C9H14N2O2S in P-1
functional: hybrid DFT (HSE06)
computed minimum vertical gap between the valence and conduction bands: 3.67 eV
computed E_gap with SO coupling: 3.59 eV

CsI8In2Na in P-3, no. 147
functional: r2SCAN+rVV10
computed minimum vertical gap between the valence and conduction bands: 2.90 eV
computed E_gap with SO coupling: 2.59 eV

AuMgSe2Tl in P2/c, no. 13
functional: hybrid DFT (HSE06)
computed minimum vertical gap between the valence and conduction bands: 2.19 eV
computed E_gap with SO coupling: 1.69 eV
computed lowest direct bandgap including spin-orbit interaction: 2.03 eV

NdRb3S6Tb2 in C2/m, no. 12
functional: hybrid DFT (HSE06)
remark: 4f levels left out
computed minimum vertical gap between the valence and conduction bands: 3.51 eV

O6SrW2 in C2/m, no. 12
functional: GW (G0W0@r2SCAN)
computed minimum vertical gap between the valence and conduction bands: 1.74 eV
separation of the spin-resolved valence band edges E_v↑ and E_v↓: 3.61 eV
energy separation between the spin-up and spin-down conduction band minima: 0.16 eV
Z(VBM): 0.72
CBM quasiparticle weight Z: 0.73

FeO6PtSr2 in P21/c, no. 14
functional: hybrid DFT (HSE06)
computed minimum vertical gap between the valence and conduction bands: 0.68 eV

HfSe4Te in C2/m, no. 12
functional: hybrid DFT (HSE06)
computed minimum vertical gap between the valence and conduction bands: 1.02 eV
computed E_gap with SO coupling: 0.86 eV
computed lowest direct bandgap including spin-orbit interaction: 0.86 eV

O12Os3Rb2Ru in R-3m, no. 166
functional: hybrid DFT (HSE06)
computed minimum vertical gap between the valence and conduction bands: 0.39 eV